crystal; functional; remark; result
a-C0.81H0.19 (mass density 2.482 g cm⁻³); r2SCAN+rVV10; "a learned potential made the glass; this method failed its lab check; its conductivities tend to be low"; Allen–Feldman thermal conductivity κAF at T = 600 K 2.58 W m⁻¹ K⁻¹
amorphous Hf71Al19Zr10 oxide; r2SCAN+rVV10; "a learned potential made the glass; this method failed its lab check; its conductivities tend to be low"; "Allen–Feldman thermal conductivity κAF at T = 100 K 0.391 W m⁻¹ K⁻¹; Allen–Feldman thermal conductivity κAF at T = 150 K 0.554 W m⁻¹ K⁻¹; Allen–Feldman thermal conductivity κAF at T = 200 K 0.681 W m⁻¹ K⁻¹; Allen–Feldman thermal conductivity κAF at T = 250 K 0.775 W m⁻¹ K⁻¹; Allen–Feldman thermal conductivity κAF at T = 400 K 0.932 W m⁻¹ K⁻¹; Allen–Feldman thermal conductivity κAF at T = 500 K 0.982 W m⁻¹ K⁻¹"
a-Ta2O5-Nb2O5-GeO2 (38.3 mol% Nb2O5 and 13.1 mol% GeO2, balance Ta2O5); r2SCAN+rVV10; "a learned potential made the glass; this method failed its lab check; its conductivities tend to be low"; Allen–Feldman thermal conductivity κAF at T = 600 K 0.784 W m⁻¹ K⁻¹
a-SiO2-Na2O-Li2O (23.3 mol% Na2O and 10 mol% Li2O, balance SiO2); r2SCAN+rVV10; "a learned potential made the glass; this method failed its lab check; its conductivities tend to be low"; Allen–Feldman thermal conductivity κAF at T = 600 K 0.906 W m⁻¹ K⁻¹
a-Si0.5N0.39H0.11 (mass density 2.552 g cm⁻³); r2SCAN+rVV10; "a learned potential made the glass; this method failed its lab check; its conductivities tend to be low"; Allen–Feldman thermal conductivity κAF at T = 600 K 1.14 W m⁻¹ K⁻¹
a-SiO2-La2O3-Nb2O5-Bi2O3 (16.8 mol% La2O3, 13.3 mol% Nb2O5 and 9.8 mol% Bi2O3, balance SiO2); r2SCAN+rVV10; "a learned potential made the glass; this method failed its lab check; its conductivities tend to be low"; Allen–Feldman thermal conductivity κAF at T = 600 K 0.682 W m⁻¹ K⁻¹
a-In2O3-SiO2-WO3 (35.1 mol% In2O3 and 27 mol% WO3, balance SiO2); r2SCAN+rVV10; "a learned potential made the glass; this method failed its lab check; its conductivities tend to be low"; Allen–Feldman thermal conductivity κAF at T = 600 K 0.652 W m⁻¹ K⁻¹
amorphous C48H27B25 at 2.213 g/cm³; r2SCAN+rVV10; "a learned potential made the glass; the glass is under strong stress; this method failed its lab check; its conductivities tend to be low"; "Allen–Feldman thermal conductivity κAF at T = 100 K 0.419 W m⁻¹ K⁻¹; Allen–Feldman thermal conductivity κAF at T = 150 K 0.722 W m⁻¹ K⁻¹; Allen–Feldman thermal conductivity κAF at T = 200 K 0.997 W m⁻¹ K⁻¹; Allen–Feldman thermal conductivity κAF at T = 250 K 1.23 W m⁻¹ K⁻¹; Allen–Feldman thermal conductivity κAF at T = 400 K 1.70 W m⁻¹ K⁻¹; Allen–Feldman thermal conductivity κAF at T = 500 K 1.88 W m⁻¹ K⁻¹"
a-Al2O3-B2O3-Li2O-SiO2 (9.5 mol% B2O3, 9.5 mol% SiO2 and 6.7 mol% Li2O, balance Al2O3); r2SCAN+rVV10; "a learned potential made the glass; this method failed its lab check; its conductivities tend to be low"; "Allen–Feldman thermal conductivity κAF at T = 100 K 0.524 W m⁻¹ K⁻¹; Allen–Feldman thermal conductivity κAF at T = 150 K 0.816 W m⁻¹ K⁻¹; Allen–Feldman thermal conductivity κAF at T = 200 K 1.04 W m⁻¹ K⁻¹; Allen–Feldman thermal conductivity κAF at T = 250 K 1.20 W m⁻¹ K⁻¹; Allen–Feldman thermal conductivity κAF at T = 400 K 1.48 W m⁻¹ K⁻¹; Allen–Feldman thermal conductivity κAF at T = 500 K 1.57 W m⁻¹ K⁻¹"
amorphous Hf90La10 oxide; r2SCAN+rVV10; "a learned potential made the glass; this method failed its lab check; its conductivities tend to be low"; Allen–Feldman thermal conductivity κAF at T = 600 K 0.971 W m⁻¹ K⁻¹
a-S44Se36Ga20; r2SCAN+rVV10; "a learned potential made the glass; this method failed its lab check; its conductivities tend to be low"; "Allen–Feldman thermal conductivity κAF at T = 100 K 0.145 W m⁻¹ K⁻¹; Allen–Feldman thermal conductivity κAF at T = 150 K 0.155 W m⁻¹ K⁻¹; Allen–Feldman thermal conductivity κAF at T = 200 K 0.160 W m⁻¹ K⁻¹; Allen–Feldman thermal conductivity κAF at T = 250 K 0.162 W m⁻¹ K⁻¹; Allen–Feldman thermal conductivity κAF at T = 400 K 0.165 W m⁻¹ K⁻¹; Allen–Feldman thermal conductivity κAF at T = 500 K 0.166 W m⁻¹ K⁻¹"
a-Al2O3-ZrO2 (38.7 mol% ZrO2, balance Al2O3); r2SCAN+rVV10; "a learned potential made the glass; this method failed its lab check; its conductivities tend to be low"; Allen–Feldman thermal conductivity κAF at T = 600 K 1.52 W m⁻¹ K⁻¹
amorphous In41Sn23Ga19W17 oxide; r2SCAN+rVV10; "a learned potential made the glass; this method failed its lab check; its conductivities tend to be low"; Allen–Feldman thermal conductivity κAF at T = 600 K 0.811 W m⁻¹ K⁻¹
amorphous Si58Mg34Ca8 oxynitride with 24% N; r2SCAN+rVV10; "a learned potential made the glass; this method failed its lab check; its conductivities tend to be low"; "Allen–Feldman thermal conductivity κAF at T = 100 K 0.490 W m⁻¹ K⁻¹; Allen–Feldman thermal conductivity κAF at T = 150 K 0.718 W m⁻¹ K⁻¹; Allen–Feldman thermal conductivity κAF at T = 200 K 0.875 W m⁻¹ K⁻¹; Allen–Feldman thermal conductivity κAF at T = 250 K 0.985 W m⁻¹ K⁻¹; Allen–Feldman thermal conductivity κAF at T = 400 K 1.17 W m⁻¹ K⁻¹; Allen–Feldman thermal conductivity κAF at T = 500 K 1.23 W m⁻¹ K⁻¹"
a-In2O3-Ga2O3-Al2O3-ZnO (34.6 mol% Ga2O3, 13.1 mol% ZnO and 12.1 mol% Al2O3, balance In2O3); r2SCAN+rVV10; "a learned potential made the glass; this method failed its lab check; its conductivities tend to be low"; Allen–Feldman thermal conductivity κAF at T = 600 K 0.889 W m⁻¹ K⁻¹
amorphous As31Ge25Se44; r2SCAN+rVV10; "a learned potential made the glass; this method failed its lab check; its conductivities tend to be low"; Allen–Feldman thermal conductivity κAF at T = 600 K 0.162 W m⁻¹ K⁻¹
a-Ge42Se30S28; r2SCAN+rVV10; "a learned potential made the glass; this method failed its lab check; its conductivities tend to be low"; Allen–Feldman thermal conductivity κAF at T = 600 K 0.205 W m⁻¹ K⁻¹
a-Si0.51C0.21N0.15H0.13 (mass density 2.253 g cm⁻³); r2SCAN+rVV10; "a learned potential made the glass; this method failed its lab check; its conductivities tend to be low"; "Allen–Feldman thermal conductivity κAF at T = 100 K 0.345 W m⁻¹ K⁻¹; Allen–Feldman thermal conductivity κAF at T = 150 K 0.514 W m⁻¹ K⁻¹; Allen–Feldman thermal conductivity κAF at T = 200 K 0.632 W m⁻¹ K⁻¹; Allen–Feldman thermal conductivity κAF at T = 250 K 0.712 W m⁻¹ K⁻¹; Allen–Feldman thermal conductivity κAF at T = 400 K 0.842 W m⁻¹ K⁻¹; Allen–Feldman thermal conductivity κAF at T = 500 K 0.882 W m⁻¹ K⁻¹"
a-Si0.5As0.2Te0.3; r2SCAN+rVV10; "a learned potential made the glass; this method failed its lab check; its conductivities tend to be low"; "Allen–Feldman thermal conductivity κAF at T = 100 K 0.139 W m⁻¹ K⁻¹; Allen–Feldman thermal conductivity κAF at T = 150 K 0.154 W m⁻¹ K⁻¹; Allen–Feldman thermal conductivity κAF at T = 200 K 0.162 W m⁻¹ K⁻¹; Allen–Feldman thermal conductivity κAF at T = 250 K 0.166 W m⁻¹ K⁻¹; Allen–Feldman thermal conductivity κAF at T = 400 K 0.172 W m⁻¹ K⁻¹; Allen–Feldman thermal conductivity κAF at T = 500 K 0.173 W m⁻¹ K⁻¹"
amorphous Ge10Te90 oxide; r2SCAN+rVV10; "a learned potential made the glass; this method failed its lab check; its conductivities tend to be low"; Allen–Feldman thermal conductivity κAF at T = 600 K 0.593 W m⁻¹ K⁻¹
amorphous Ta95Hf5 oxide; r2SCAN+rVV10; "a learned potential made the glass; this method failed its lab check; its conductivities tend to be low"; "Allen–Feldman thermal conductivity κAF at T = 100 K 0.350 W m⁻¹ K⁻¹; Allen–Feldman thermal conductivity κAF at T = 150 K 0.472 W m⁻¹ K⁻¹; Allen–Feldman thermal conductivity κAF at T = 200 K 0.560 W m⁻¹ K⁻¹; Allen–Feldman thermal conductivity κAF at T = 250 K 0.626 W m⁻¹ K⁻¹; Allen–Feldman thermal conductivity κAF at T = 400 K 0.738 W m⁻¹ K⁻¹; Allen–Feldman thermal conductivity κAF at T = 500 K 0.776 W m⁻¹ K⁻¹"
a-Al2O3-SiO2-Bi2O3 (30.5 mol% SiO2 and 12.7 mol% Bi2O3, balance Al2O3); r2SCAN+rVV10; "a learned potential made the glass; this method failed its lab check; its conductivities tend to be low"; "Allen–Feldman thermal conductivity κAF at T = 100 K 0.396 W m⁻¹ K⁻¹; Allen–Feldman thermal conductivity κAF at T = 150 K 0.614 W m⁻¹ K⁻¹; Allen–Feldman thermal conductivity κAF at T = 200 K 0.781 W m⁻¹ K⁻¹; Allen–Feldman thermal conductivity κAF at T = 250 K 0.904 W m⁻¹ K⁻¹; Allen–Feldman thermal conductivity κAF at T = 400 K 1.11 W m⁻¹ K⁻¹; Allen–Feldman thermal conductivity κAF at T = 500 K 1.18 W m⁻¹ K⁻¹"
amorphous Si79Sr16Mg5 oxynitride with 54% N; r2SCAN+rVV10; "a learned potential made the glass; this method failed its lab check; its conductivities tend to be low"; Allen–Feldman thermal conductivity κAF at T = 600 K 1.17 W m⁻¹ K⁻¹
amorphous In41Sn36Al23 oxide; r2SCAN+rVV10; "a learned potential made the glass; this method failed its lab check; its conductivities tend to be low"; Allen–Feldman thermal conductivity κAF at T = 600 K 0.910 W m⁻¹ K⁻¹